Computed values

Al4PAs3 (space group Pmm2) | HLE17 | computed band gap 2.44 eV
GaNbZn₂ (space group P4/mmm, No. 123) | BEEF-vdW | volume 15.6 Å³ per atom
Th4N4ClF3 (space group Cm) | GGA-PBEsol | formation energy -2.67 eV per atom
FrGaO2 (space group I-42d) | r2SCAN+D3(BJ)-ATM | volume 18.4 Å³ per atom
Br₆RbScZn (space group P312, No. 149) | HSE | electron effective mass 1.00 electron masses
8H-SiC (space group P63mc), +3% uniaxial strain along [1-100], other dimensions held | GFN1-xTB (tight binding) | computed smallest direct gap 2.790 eV; vs experiment: unstrained SiC (cubic, F-43m): smallest direct gap 6.0 eV (300 K)
Rb2NaRhF6 (space group Fm-3m) | B1WC | computed band gap 4.12 eV
BiCuSn (space group P6₃mc, No. 186), P = 4 GPa | WC | density of states within about 0.2 eV of the Fermi level 0.431 states/eV per atom